First-principles data

1. Ni3Si (space group Pm-3m), iodine at an interstitial site, another low site, I takes a site of Si and pushes that atom out, I next to 11 Ni, one Si atom moved from its own site to a site of Ni, host Ni displaced off the lattice sites, 0.20 Å from the nearest ideal Si site: r2SCAN vibrational energy ħω of I in the fixed host (lowest of three modes) 19 meV, vibrational energy ħω of I in the fixed host (middle of three modes) 20 meV, vibrational energy ħω of I in the fixed host (highest of three modes) 27 meV